crystal, space group, case, functional, remark, result
perovskite-phase BaTiO3 with Zr occupying 6 of the Ti sites in 8 formula units, -, "one special quasirandom structure relaxed to zero stress, space group P4mm, pseudocubic a ≤ b ≤ c", r²SCAN+rVV10, not checked against measurements; its symmetry isn't settled, lattice constant a 4.136 Å; lattice constant b 4.136 Å; lattice constant c 4.183 Å; volume per formula unit 71.57 Å³; mean bond angle at the anions that join octahedra 177.7 degrees
bare W(110), -, "bis(tert-butylimido)bis(dimethylamido)molybdenum adsorbed on a full inhibitor layer of bis(dimethylamino)dimethylsilane (bound by SiMe2(NMe2)2 → SiC4H12N* + C2H6N*; 1.3 per nm²), less one molecule per cell,, 1.48 nm² cell, gas at 10 Pa", transition-state theory on rev-vdW-DF2//r²SCAN+rVV10, not checked against measurements; with estimated vibrations, "log10 of the equilibrium fractional coverage by the intact molecule, ignoring reactions (250 °C) -7.8"
CCH2CHC adsorbed on Ru(0001) precovered with 2.0 CN per nm², -, 1.02 nm² cell, rev-vdW-DF2, -, net Bader charge on the adsorbate -0.82 e; work function change on adsorption -0.49 eV; highest harmonic wavenumber of the adsorbate 3029 cm-1
wurtzite-phase AlN in which phosphorus occupies 2.08% of the anion positions, -, "Al48PN47 supercell, cell relaxed to zero stress, no domain walls", r2SCAN meta-GGA, the same calculation in r2SCAN+rVV10 missed its lab check, "piezoelectric constant d33 5.0 pm/V; piezoelectric constant d31 -2.0 pm/V; piezoelectric constant d15 -2.5 pm/V; piezoelectric constant d33,f of a clamped film (along c) 3.89 pm/V"
pristine Ir(111), -, "Cl atom (in Cl3Hf; bonded to Hf, and to Ir of the surface) of the adsorbed product of the step HfCl4 → HfCl3* + Cl*, areal coverage of 0.98 per square nanometer", r²SCAN ΔSCF on r²SCAN+rVV10 geometries, not checked against measurements; the product may have lower forms, "core-level Cl 2p3/2 binding-energy shift (relative to Cl bonded to Hf in gaseous HfCl4, after adding the adsorbate-free surface's work function) -1.88 eV; initial-state part of the Cl 2p3/2 shift (relative to Cl bonded to Hf in gaseous HfCl4, after adding the adsorbate-free surface's work function) 0.81 eV; final-state (screening) part of the Cl 2p3/2 shift (relative to Cl bonded to Hf in gaseous HfCl4, after adding the adsorbate-free surface's work function) -2.69 eV"
bare Cu(111) surface, -, "bis(ethylcyclopentadienyl)ruthenium adsorbed on a full inhibitor layer of iodoethane (bound by EtI → C2H5* + I*; 2.7 per nm²), less one molecule per cell,, 1.48 nm² of surface per supercell", transition-state theory on optB88-vdW//r²SCAN+rVV10, not checked against measurements; with estimated vibrations, Arrhenius activation energy of molecular desorption (250 °C) 1.12 eV; log10 of the rate constant of molecular desorption in s⁻¹ (150 °C) 4.9; log10 of the rate constant of molecular desorption in s⁻¹ (250 °C) 7.5; log10 of the rate constant of molecular desorption in s⁻¹ (350 °C) 9.2
"dried amorphous SiO2, with strained, exposed Si and 1.4 free OH per nm²", -, "reaction HfCp(NMe2)3 → Hf(C5H5)(NMe2)2* + NMe2* (opening one of the surface's Si-O bonds; HfCp(NMe2)3 = (cyclopentadienyl)tris(dimethylamido)hafnium), 1.45 nm² cell", r²SCAN+rVV10, one patch of a glass that a learned potential made; the slab has a lower form, length of the new Hf-O bond in the product 2.01 Å; length of the new N-Si bond in the product 1.69 Å
"unsupported monoclinic θ-Al2O3(001) film (C2/m, 6 cation layers)", -, "hkl for a 11.8 × 2.9 × 5.6 Å cell, ε_biax = -2%, bare", r²SCAN+rVV10, not checked against measurements, "effective coordination number in cation layer 1 (counted from the surface, mean of both faces) 4.7; effective coordination number in cation layer 2 (counted from the surface, mean of both faces) 4.8; effective coordination number in cation layer 3 (counted from the surface, mean of both faces) 4.9"
gaseous imidazole, -, "C atom (bonded to H, C and N; the lower in binding energy of 2 such), one molecule in free space", r²SCAN on r²SCAN+rVV10 geometries, -, "Bader charge of C (ground state) 0.48 e; Bader charge of C (with the core hole, counting its charge) -0.80 e"
conversion of adsorbed cyclo[CCHCHCHCH] into adsorbed CHCHCHCHC on the Si-terminated (011) face of PtSi (axis order b < a < c), -, -, rev-vdW-DF2, this method missed its lab check, activation barrier from the adsorbed reactant 2.10 eV
bare TiN(100), -, "ordered monolayer of the thiol C18H38S (R-SH → RS* + ½ H2, R = octadecyl), 4.48 molecules per nm², 2 per cell", optB88-vdW on rev-vdW-DF2 geometries, not checked against measurements; noisy by about 0.05 eV, work function of the uncoated surface 3.19 eV
free-standing (-111) slab of monoclinic (P21/c) Hf0.5Zr0.5O2 with 6 cation layers, -, "Hf and Zr in alternate planes, bare, doped with 1 Ge for Hf per 44 Å² cell, dopants in the middle layers", r²SCAN+rVV10, not checked against measurements, solution energy (taking up rutile GeO2 and giving off monoclinic HfO2) 1.172 eV per Ge; magnitude of the change on doping in the vacuum-level step 0.03 eV
the second intermediate in the aqueous cleavage of the Si-Ge bond of Si(GeH3)(OH)2-GeH3 (a cluster model of SiGe) by water (helped by NH3), -, "3 further explicit waters, etchant at 1 mol/L, associative path; at this point: with the bond broken and a new group on the center", B3LYP-D4/C-PCM, -, Si-Ge distance (bond to the leaving group) 4.233 Å
Sc2Ir5SiB2, "P4/mbm, tetragonal", at the r2SCAN equilibrium geometry, HSE06 hybrid DFT, -, "product ρλ of resistivity and mean free path (constant mean free path, along a) 69.9 ×10⁻¹⁶ Ω m²; product ρλ of resistivity and mean free path (constant mean free path, along c) 10.0 ×10⁻¹⁶ Ω m²; product ρλ of resistivity and mean free path (constant mean free path, from the conductivity's mean over directions) 23.4 ×10⁻¹⁶ Ω m²"
zinc blende ZnO doped with 41.7% Cd on the cation sites, -, "zero pressure, one Zn28Cd20O48 SQS", r2SCAN meta-GGA, the same calculation in HSE06 missed its lab check, computed band gap (counting any defect levels) 0.49 eV
amorphous In2O3, -, "O atom (bonded to 4 In; 3.30 Å from the defect) at interstitial H (charge -1; as H on metal; nearest metals In at 1.9 Å, In at 1.9 Å, In at 2.6 Å, In at 2.6 Å and In at 3.8 Å)", r2SCAN meta-GGA, "not checked against measurements; a learned potential made the glass; usually not the lowest form at this charge; without the cell's charged background, about 0.2 eV higher per unit of positive charge; with the core hole its sign may differ", initial-state O 1s binding-energy shift (relative to its element's mean in the defect-free film) -0.23 eV; initial-state O 1s binding-energy shift (relative to the same atom without the defect) 0.01 eV
HfZrO4, Pc, "N on O's site next to a vacancy of O, polar orthorhombic phase, Hf and Zr in alternate (001) planes, charge 0, spin 1/2, on the O site with 1 Hf and 2 Zr at a mean 2.11 Å and the O site with 2 Hf and 2 Zr at a mean 2.19 Å, about C1 symmetry, nucleus: Zr with 6 O at 2.10 to 2.22 Å, with the most spin", DD-PBE0 on HSE06 geometries, the isotropic part lacks core polarization, axial ⁹¹Zr hyperfine coupling b (A∥ = a + 2b) -16.3 MHz
"dissociative (e,2e) reaction of gas-phase SbHF2 leading to neutral SbF2 and the H⁺ ion", -, -, PBE0-D3(BJ)//ωB97X-D3(BJ), not checked against measurements, thermochemical threshold energy at 0 K 16.23 eV
amorphous InGaZnO4 network, -, "reaction In-O + H2O → In-OH + H-O of one molecule with one In-O bond, at one 2.09 Å bond picked as typical, with the attacked In bonded to 5 O, and the leaving O to 1 Ga, 1 Zn and 1 In at angles of 102° and 137° to the bond", PBE0-D3(BJ) on r²SCAN+rVV10 geometries, a learned potential made the glass; the attacked bond doesn't fully break; the search may have missed a lower form, computed gap of the cell at Γ (in the product) 3.40 eV
the gas-phase dissociation HfCl(OEt)⁺ → Hf(OEt)⁺ + Cl, -, -, ωB97M-V//ωB97X-D3(BJ), not checked against measurements, dissociation energy at 0 K 4.38 eV
amorphous In-Ga-Zn-O (In:Ga:Zn = 1:3:2), -, "Ga atom (with a share of the trapped electrons; neighbours O at 1.85, 1.85 and 1.86 Å; nearest metal In at 2.67 Å; 1.6 Å from the defect) at an O vacancy (charge 0; the missing O was bonded to 2 In, 1 Ga and 1 Zn; nearest metals In at 1.4 Å, Ga at 1.6 Å, In at 2.5 Å, Zn at 2.6 Å and Ga at 3.7 Å)", r2SCAN meta-GGA, such values missed their lab check; a learned potential made the glass, quadrupole coupling C_Q of ⁷¹Ga 8.9 MHz; field-gradient asymmetry η 0.43
bare Si(001)-2×1 surface with one As atom occupying the closest equivalent top-layer position that has no bond to the site, -, "reaction SiH4(g) → SiH3* + H* (dissociative adsorption) at the two atoms of one dimer (bare Si and bare Si), slab model with a 2.36 nm² lateral cell", r²SCAN+rVV10, -, length of the new Si-Si bond in the product 2.34 Å; length of the new H-Si bond in the product 1.49 Å
"the aqueous conversion of [Mn(NH2OH)(H2O)5]²⁺ (octahedral, sextet, ligand bound by 1 O on N, protonated at amine N) to [Mn(NH2OH)(H2O)5]²⁺ (octahedral, sextet, ligand bound by 1 O on NH, protonated at coordinated O on N)", -, "ligand, in any protonation state: hydroxylamine", ωB97M-V/SMD//B3LYP-D4 with no outer waters, not checked against measurements, standard Gibbs energy change at 25 °C 9.7 kJ/mol
tetragonal ZrO2, -, interstitial lithium, r²SCAN with HSE06 band edges + a polaron self-interaction correction, a lower state may be missing, zero phonon line (hole capture at charge 0) 5.45 eV; relaxation energy (hole capture at charge 0) 0.94 eV; mean phonon energy (hole capture at charge 0) 68 meV; lower bound on the Huang Rhys factor (hole capture at charge 0) 13.8; classical barrier to nonradiative capture (hole capture at charge 0) 5.40 eV; emission width at 300 K (hole capture at charge 0) 0.64 eV
clean RuAl(110) surface, -, "surface Ru atom (bonded to H, 6 Al and 4 Ru, and to C of the adsorbate; 0.2 Å above the adsorbate-free surface's top heavy atom; one of 2 alike) beside reacted CoCp2 (split into C10H8Co (on Ru) and 2 × H (on Ru)), areal coverage of 1.00 per square nanometer", r²SCAN+rVV10, other products may be lower, bond length Ru-H 1.82 Å; shortest bond length Ru-Al 2.60 Å; longest bond length Ru-Al 2.75 Å; shortest bond length Ru-Ru 2.96 Å; longest bond length Ru-Ru 3.10 Å; bond length Ru-C (to the adsorbate) 2.09 Å
the gas-phase reaction GaMe2(NHEt) → GaMe2 + NHEt, -, -, a collision-limit estimate on ωB97M(2)//PBE0-D3(BJ), not checked against measurements, log10 of an upper bound on the high-pressure rate constant in s⁻¹ (200 °C) -21.7; log10 of an upper bound on the high-pressure rate constant in s⁻¹ (300 °C) -14.5; log10 of an upper bound on the high-pressure rate constant in s⁻¹ (400 °C) -9.5
H-passivated 4H-SiC(000-1), -, "neutral N atom on C's site, slab model with a 0.98 nm² lateral cell", r²SCAN+rVV10, its electronic state is in doubt, Bader charge of the N atom (in the top atomic layer) -2.03 e
diamond cubic Si, "Fd-3m, cubic", "aluminum-gold pair (Al(Si)–Au(Si)), charge -1, spin 1/2, about Cs symmetry, nucleus: Si with 3 Si at 2.32 to 2.36 Å and 1 Au at 2.36 Å, 4.11 Å from the atom with the most spin", PBEsol on HSE06 geometries, -, net spin on the atom (in its Voronoi cell) 0.013 electrons
second transition state for Si–Ge bond breaking in SiGe wet etching by aqueous F⁻ (cluster model SiH2(OH)-Ge(GeH3)3), -, "3 further explicit waters, etchant at 1 mol/L, associative path; at this point: Si-Ge breaks", ωB97M-V/SMD//B3LYP-D4, -, Si-Ge Wiberg bond order (bond to the leaving group) 0.50; intrinsic atomic orbital charge on the central Si 1.25 e; intrinsic atomic orbital charge on the leaving Ge -0.28 e
"amorphous Si36N22C28H54 (SiCN:H, [H] = 39 at.%)", -, "reaction Si-N + H2O → Si-OH + H-N of one molecule with one Si-N bond, cleavage of one 1.75 Å bond selected for a low-lying TS, attacked Si coordinated to 1 H and 3 N, departing N to 3 Si at 113° and 122° relative to the cleaved bond", PBE0-D3(BJ) on r²SCAN+rVV10 geometries, the glass is a bond-switching model; the highest of 2 saddles, computed gap of the cell at Γ (at the transition state) 5.56 eV
the reaction SiBrCl3* → SiBrCl2* + Cl* on Si-terminated TiSi(210) (axes b < c < a), -, -, optB88-vdW//rev-vdW-DF2, not checked against measurements, reaction energy (each species adsorbed separately) -1.78 eV
HCHO on the mixed aluminum/rhodium-terminated RhAl (110) surface, -, -, r²SCAN+rVV10//rev-vdW-DF2, the same calculation in rev-vdW-DF2 missed its lab check, "adsorption energy (negative if bound) -1.41 eV; formation energy (against CH4(g), H2O(g) and H2(g)) 1.20 eV"